At the PBEsol level, Fe4As4TeSe3 [P1] shows an effective mass of electrons of 1.13 m₀. According to vdW-DF-cx, Au3LiNaKP2 [R3m] (remark: doubtful: the gap is so narrow that the bands may be inverted) has an effective mass of electrons of 0.24 m₀. According to LDA+U, MnZrBa2O6 [Fm-3m] (remark: not the ground state; doubtful) has an effective mass of electrons of 0.47 m₀. At the HISS level, SnPbSSe [R-3m] (remark: doubtful) shows an effective mass of electrons of 0.12 m₀. According to PBEsol, ordered Al0.25In0.5Ga0.25P0.75Sb0.25 [Pm] has an effective mass of electrons of 0.08 m₀. At the optPBE-vdW level, YLuW2N6 [C2/c] shows an effective mass of electrons of 1.38 m₀. According to N12-SX, Al2Se5 [C2/m] has an effective mass of electrons of 0.29 m₀. At the r2SCAN+rVV10 level, BaSrCa2Sb2O [I4mm] shows an effective mass of electrons of 0.20 m₀.